Simulation summary

formula, theory, remark, log₁₀ of the forward rate constant kf (s⁻¹) at 200 °C, log₁₀ of the forward rate constant kf (s⁻¹) at 300 °C, log₁₀ of the forward rate constant kf (s⁻¹) at 400 °C
reaction RhCp(CO)* → Rh(CO)* + (Cp)* on Rh(100), harmonic transition-state theory on optB88-vdW//rev-vdW-DF2, "the same calculation in rev-vdW-DF2 missed its lab check on barriers; a ligand is bound by another atom than usual; an adsorbate's ring lies on the surface, and has nearly left its metal", 7.5, 8.5, 9.3